DFT results

[r2SCAN+U+rVV10] KLiWBr6 (P-31c, No. 163): other spins edge below the valence band top = 0.70 eV, other spins edge above the conduction band bottom = 1.12 eV
[r2SCAN+rVV10] C7H4EuO5P (Pna2_1, No. 33): other spins edge below the valence band top = 0.00 eV, other spins edge above the conduction band bottom = 3.41 eV
[r2SCAN+U] Co2Fe3Nb(PO4)6 (R3, No. 146): other spins edge below the valence band top = 0.11 eV, other spins edge above the conduction band bottom = 0.19 eV
[r2SCAN+U] PuCl3 (P6_3/m, No. 176): other spins edge below the valence band top = 1.28 eV, other spins edge above the conduction band bottom = 1.67 eV
[r2SCAN+rVV10] KPaPuS4 (Imma): other spins edge below the valence band top = 2.29 eV, other spins edge above the conduction band bottom = 0.91 eV
[r2SCAN+U] LiMn2SnO6 (P1, No. 1): other spins edge below the valence band top = 1.48 eV, other spins edge above the conduction band bottom = 2.06 eV
[r2SCAN+rVV10] PuBr2Cl4 (C2/m, No. 12): other spins edge below the valence band top = 0.03 eV, other spins edge above the conduction band bottom = 1.22 eV
[DFT-r2SCAN] Pu3PN3 (R-3, No. 148): other spins edge below the valence band top = 0.71 eV, other spins edge above the conduction band bottom = 0.78 eV
[r2SCAN+U] MgCoMnF6 (P-31c, No. 163): other spins edge below the valence band top = 1.38 eV, other spins edge above the conduction band bottom = 0.82 eV
[r2SCAN+U] CaCrP4O12 (C2/c): other spins edge below the valence band top = 3.44 eV, other spins edge above the conduction band bottom = 1.04 eV
[r2SCAN+U] CdCr2(P2O7)2 (P-1, No. 2): other spins edge below the valence band top = 1.07 eV, other spins edge above the conduction band bottom = 0.09 eV
[r2SCAN+rVV10] RbAgUSe3 (Cmcm, No. 63): other spins edge below the valence band top = 0.91 eV, other spins edge above the conduction band bottom = 0.94 eV
[r2SCAN+rVV10] Tl9GdTe6 (I4/m, No. 87): other spins edge below the valence band top = 0.02 eV, other spins edge above the conduction band bottom = 0.00 eV
[r2SCAN+U] RbPbNpCl6 (P-31c): other spins edge below the valence band top = 1.74 eV, other spins edge above the conduction band bottom = 0.58 eV
[r2SCAN+U+rVV10] NaScVBr6 (P-31c, No. 163): other spins edge below the valence band top = 1.45 eV, other spins edge above the conduction band bottom = 0.02 eV
[r2SCAN+U] KTP-type KVO(PO4): other spins edge below the valence band top = 1.39 eV, other spins edge above the conduction band bottom = 0.82 eV
[r2SCAN+U+rVV10] InTiVBr6 (C2, No. 5): other spins edge below the valence band top = 0.31 eV, other spins edge above the conduction band bottom = 0.72 eV
[r2SCAN+U] MgFeCrO4 (Imma): other spins edge below the valence band top = 0.54 eV, other spins edge above the conduction band bottom = 1.93 eV
[r2SCAN+U] NaScVF6 (P4_2nm, No. 102): other spins edge below the valence band top = 4.92 eV, other spins edge above the conduction band bottom = 0.09 eV
[r2SCAN+U] MnP4O11 (P2_1/c, No. 14): other spins edge below the valence band top = 1.77 eV, other spins edge above the conduction band bottom = 0.16 eV
[r2SCAN+U] CuZn2Ta2O8 (C2/c, No. 15): other spins edge below the valence band top = 0.17 eV, other spins edge above the conduction band bottom = 2.27 eV
[r2SCAN+U+rVV10] K2CuVCl6 (C2): other spins edge below the valence band top = 0.18 eV, other spins edge above the conduction band bottom = 1.56 eV
[r2SCAN+U] Ce2AlVO6 (P2_1/c, No. 14): other spins edge below the valence band top = 2.66 eV, other spins edge above the conduction band bottom = 1.11 eV
[r2SCAN+U] LaMoO4 (I4_1/a, No. 88): other spins edge below the valence band top = 2.55 eV, other spins edge above the conduction band bottom = 0.45 eV
[r2SCAN+rVV10] UIBr2 (Cmcm, No. 63): other spins edge below the valence band top = 1.85 eV, other spins edge above the conduction band bottom = 0.61 eV
[r2SCAN+U] Na4Co3PaO8 (C2/m, No. 12): other spins edge below the valence band top = 0.31 eV, other spins edge above the conduction band bottom = 1.89 eV
[r2SCAN+U+rVV10] Na3Li3CrBr8 (C2/m, No. 12): other spins edge below the valence band top = 1.91 eV, other spins edge above the conduction band bottom = 2.21 eV
[r2SCAN+U] K3UNb2O9 (P-3m1, No. 164): other spins edge below the valence band top = 0.91 eV, other spins edge above the conduction band bottom = 0.04 eV
[r2SCAN+U] Mn3Cr2V(PO4)6 (P1, No. 1): other spins edge below the valence band top = 0.76 eV, other spins edge above the conduction band bottom = 0.28 eV
[r2SCAN+rVV10] C12H25Cl3CuN4 (R3, No. 146): other spins edge below the valence band top = 0.15 eV, other spins edge above the conduction band bottom = 3.20 eV
[DFT-r2SCAN] YbZr2F11 (Ibam, No. 72): other spins edge below the valence band top = 0.99 eV, other spins edge above the conduction band bottom = 4.23 eV
[r2SCAN+U] BaWF6 (C2/m): other spins edge below the valence band top = 3.17 eV, other spins edge above the conduction band bottom = 0.99 eV